Calculated properties

- ZrSSe, 2D sheet: GLLB-SC theoretical smallest valence-to-conduction band gap at the same k-point 2.187 eV
- Ag3BSe3 [R-3c]: PBE (remark: doubtful: the gap is so narrow that the bands may be crossed or inverted) theoretical smallest valence-to-conduction band gap at the same k-point 0.021 eV